Computed values

1. bimolecular oxidative-addition reaction between CoCl2(g) and SiH2Cl2(g) producing CoH(SiHCl2)Cl2(g): PBE0-D3(BJ) on a saddle from the learned potential OrbMol-v2 (remark: not checked against measurements; DFT didn't confirm this saddle) transition-state electronic energy relative to the separated reactants (quartet path) 229.4 kJ/mol